DFT results

[PBEsol] SnSi5CGe5 (No. 25), C_Sn (q = 0) center, 48-atom supercell, referenced to the pure elements: ΔEf = 1.41 eV
[HSE06] RhTeBr, S_Br center in a sheet, 1-in-12 replacement: IP = 6.01 eV
[LDA] K2CaBr4, (100)-oriented film, ca. 12 Å thick, in the ordered crystal's own setting: conduction band minimum below the vacuum level = 2.19 eV
[r²SCAN] VWIr2 (No. 123), Vac_Ir (q = 0) center, 32 atoms per supercell: average outward displacement of the defect's nearest neighbors = -0.005 angstrom, maximum atomic displacement in the host lattice = 0.144 angstrom